First-principles data

- transition state of the gas-phase ligand exchange Ir(hfac)(CO)2 + AlCl3 → IrCl(CO)2 + Al(hfac)Cl2, singlet path, step 1 of 2; hfac: hexafluoroacetylacetonate: ωB97X-D3(BJ) magnitude of the imaginary frequency 63 cm-1, total Hirshfeld charge on the first reactant's atoms 0.24 e